ScAlCO(011̄2) [R3̄m]/BaS(100) [Fm3̄m] junction
functional: r2SCAN+rVV10
work of separation: 0.539 J/m²
shortest distance across: 2.39 Å
interface dipole: 1.01 eV

I-42d MgGeAs2(110) on P42/mnm MnO2(100)
functional: r2SCAN+rVV10
work of separation: 1.48 J/m²
shortest distance across: 1.84 Å
interface dipole: -1.96 eV

MgB₂(0001) [P6/mmm]/Na₂O(110) [Fm3̄m] junction, lattice match 4
functional: r2SCAN+rVV10
remark: this method failed a lab check: work of separation
work of separation: 2.34 J/m²

Ti(101̄0) [P6₃/mmc]/CaCO₃(101̄4) [R3̄c] junction, lattice match 3
functional: r2SCAN+rVV10
remark: this method failed a lab check: work of separation
work of separation: 1.24 J/m²

P21/m ZrTe3(001) on P6/mmm AlB2(10-11), fit 4
functional: r2SCAN+rVV10
work of separation: 0.739 J/m²
shortest distance across: 2.81 Å
contact potential: 0.413 eV

ZnTiO₃(0001) [R3̄]/KNdTe₂(0001) [R3̄m] junction, lattice match 2
functional: r2SCAN+rVV10
work of separation: 0.479 J/m²
shortest distance across: 2.58 Å
interface dipole: 2.09 eV

Cs₂PbCl₆(100) [Fm3̄m]/Ca₄Sb₂O(001) [I4/mmm] junction
functional: r2SCAN+rVV10
work of separation: 0.274 J/m²
shortest distance across: 2.63 Å
interface dipole: 0.684 eV

Ti-terminated PbTiO₃(100) covered by Ru(0001)
functional: r2SCAN+rVV10
remark: this method failed a lab check: a work of adhesion's change between two substrates
work of separation: 2.05 J/m²
work of adhesion (at most twice the metal's surface energy): 2.05 J/m²
contact angle: 112 degrees

SrO₂(001) [I4/mmm]/MoTe₂(0001) [P6₃/mmc] junction
functional: r2SCAN+rVV10
work of separation: 0.372 J/m²
shortest distance across: 3.04 Å
interface dipole: -0.215 eV

P63mc GaN(10-10) on R-3m RbTbSe2(10-11)
functional: r2SCAN+rVV10
work of separation: 0.641 J/m²
shortest distance across: 2.39 Å
interface dipole: 1.02 eV

TiPtGe(110) [F4̄3m]/Sr₂SnS₄(010) [Ama2] junction, lattice match 2
functional: r2SCAN+rVV10
work of separation: 1.44 J/m²
shortest distance across: 2.33 Å
interface dipole: 1.18 eV

Cu₃Au(111) [Pm3̄m]/Sr₂Si(100) [Pnma] junction
functional: r2SCAN+rVV10
remark: this method failed a lab check: work of separation
work of separation: 1.81 J/m²

Fm-3m NbN(100) on C2 Ni5Ge3(100)
functional: r2SCAN+rVV10
work of separation: 2.54 J/m²
shortest distance across: 1.92 Å
contact potential: -1.63 eV

P-3m1 Ag2F(01-11) on Cmcm YBO3(100)
functional: r2SCAN+rVV10
remark: this method failed a lab check: work of separation
work of separation: 1.71 J/m²

F-43m ZnSe(110) on P212121 Ag2GeO3(001)
functional: r2SCAN+rVV10
work of separation: 1.16 J/m²
shortest distance across: 1.90 Å
interface dipole: -0.358 eV

AlInAs₂(112) [P4̄m2] [zincblende (110)]/WSe₂(0001) [P6₃/mmc] junction
functional: r2SCAN+rVV10
work of separation: 0.254 J/m²
shortest distance across: 3.42 Å
interface dipole: 0.0514 eV